Computed values

Formula  Space group  Functional  Orientationally averaged effective hole mass (harmonic average) [m0]
ordered Mo0.75W0.25Se2  Pmm2  PBE+D3(BJ)  0.904